DFT results

Compound & Case & Theory & Remark & Result \\
\hline
Ga$_{2}$O$_{3}$ in the amorphous state & O vacancy holding one H (charge 0; as H on metal; the missing O was bonded to 3 Ga; nearest metals Ga at 1.8 Å, Ga at 2.0 Å, Ga at 2.2 Å, Ga at 3.2 Å and Ga at 3.3 Å) & r²SCAN & not checked against measurements; a learned potential made the glass; this form is never the stable one in HSE06 & standard deviation of the complete electron paramagnetic resonance line shape from hyperfine coupling to indium, gallium and hydrogen nuclei 181.7 mT; standard deviation of the full EPR spectrum due to In, Ga and H hyperfine splittings excluding the largest-contributing nucleus 19.0 mT; normalized participation ratio of the spin density (~180-atom cell) 0.020 \\
In-Ga-Zn oxide (amorphous, 2:1:2 metal atomic ratio) & O vacancy (charge +1; the missing O was bonded to 3 In; nearest metals In at 2.1 Å, In at 2.2 Å, In at 2.6 Å, In at 3.3 Å and Zn at 3.5 Å) & HSE06 on r²SCAN geometries & not checked against measurements; a learned potential made the glass; this form is never the stable one in HSE06 & standard deviation of the complete electron paramagnetic resonance line shape from hyperfine coupling to indium, gallium and hydrogen nuclei 339.0 mT; standard deviation of the full EPR spectrum due to In, Ga and H hyperfine splittings excluding the largest-contributing nucleus 46.0 mT; normalized participation ratio of the spin density (~160-atom cell) 0.039 \\
In-Ga-Zn oxide (amorphous, 3:1:2 metal atomic ratio) & O vacancy (charge +1; the missing O was bonded to 1 In, 2 Ga and 1 Zn; nearest metals In at 1.8 Å, Ga at 2.1 Å, Zn at 2.1 Å, Ga at 2.2 Å and In at 3.8 Å) & LAK on r²SCAN geometries & not checked against measurements; a learned potential made the glass; it may ionize in a larger cell; this form is never the stable one in HSE06 & standard deviation of the complete electron paramagnetic resonance line shape from hyperfine coupling to indium, gallium and hydrogen nuclei 609.4 mT; standard deviation of the full EPR spectrum due to In, Ga and H hyperfine splittings excluding the largest-contributing nucleus 22.1 mT; normalized participation ratio of the spin density (~170-atom cell) 0.035 \\
In-Ga-Zn oxide (amorphous, 1:3:6 metal atomic ratio) & O vacancy (charge +1; the missing O was bonded to 1 Ga and 3 Zn; nearest metals Ga at 1.8 Å, Zn at 1.9 Å, Zn at 2.1 Å, Zn at 2.6 Å and Zn at 3.3 Å) & r²SCAN & not checked against measurements; a learned potential made the glass; this form is never the stable one in HSE06 & standard deviation of the complete electron paramagnetic resonance line shape from hyperfine coupling to indium, gallium and hydrogen nuclei 23.3 mT; standard deviation of the full EPR spectrum due to In, Ga and H hyperfine splittings excluding the largest-contributing nucleus 2.4 mT; normalized participation ratio of the spin density (~150-atom cell) 0.077 \\
a-InGaZnO$_{4}$ obtained at a quenching rate of 270 K ps⁻¹ & O vacancy (charge +1; the missing O was bonded to 2 In and 1 Ga; nearest metals Ga at 1.3 Å, In at 2.3 Å, In at 3.0 Å, Zn at 3.1 Å and Zn at 3.6 Å) & r²SCAN & not checked against measurements; a learned potential made the glass; it may ionize in a larger cell; this form is never the stable one in HSE06 & standard deviation of the complete electron paramagnetic resonance line shape from hyperfine coupling to indium, gallium and hydrogen nuclei 126.6 mT; standard deviation of the full EPR spectrum due to In, Ga and H hyperfine splittings excluding the largest-contributing nucleus 49.3 mT; normalized participation ratio of the spin density (~170-atom cell) 0.033 \\
In-Ga-Zn oxide (amorphous, 1:1:2 metal atomic ratio) & O vacancy (charge +1; the missing O was bonded to 1 In, 1 Ga and 1 Zn; nearest metals Ga at 1.6 Å, In at 2.0 Å, Zn at 2.4 Å, Zn at 3.2 Å and Zn at 3.3 Å) & r²SCAN & not checked against measurements; a learned potential made the glass; this form is never the stable one in HSE06 & standard deviation of the complete electron paramagnetic resonance line shape from hyperfine coupling to indium, gallium and hydrogen nuclei 102.5 mT; standard deviation of the full EPR spectrum due to In, Ga and H hyperfine splittings excluding the largest-contributing nucleus 69.2 mT; normalized participation ratio of the spin density (~160-atom cell) 0.042 \\
a-GaZnO (Ga:Zn = 1:2) & O vacancy (charge +1; the missing O was bonded to 1 Ga and 3 Zn; nearest metals Ga at 2.0 Å, Zn at 2.1 Å, Zn at 2.3 Å, Zn at 2.4 Å and Zn at 3.5 Å) & HSE06 on r²SCAN geometries & not checked against measurements; a learned potential made the glass; this form is never the stable one in HSE06 & standard deviation of the complete electron paramagnetic resonance line shape from hyperfine coupling to indium, gallium and hydrogen nuclei 62.1 mT; standard deviation of the full EPR spectrum due to In, Ga and H hyperfine splittings excluding the largest-contributing nucleus 0.8 mT; normalized participation ratio of the spin density (~160-atom cell) 0.051 \\
a-InGaO (In:Ga = 1:2) & interstitial H (charge 0; as H on metal; nearest metals Ga at 2.1 Å, Ga at 2.5 Å, In at 2.5 Å, Ga at 2.6 Å and Ga at 3.1 Å) & HSE06 on r²SCAN geometries & not checked against measurements; a learned potential made the glass; this form is never the stable one in HSE06 & standard deviation of the complete electron paramagnetic resonance line shape from hyperfine coupling to indium, gallium and hydrogen nuclei 25.3 mT; standard deviation of the full EPR spectrum due to In, Ga and H hyperfine splittings excluding the largest-contributing nucleus 11.9 mT; normalized participation ratio of the spin density (~180-atom cell) 0.020 \\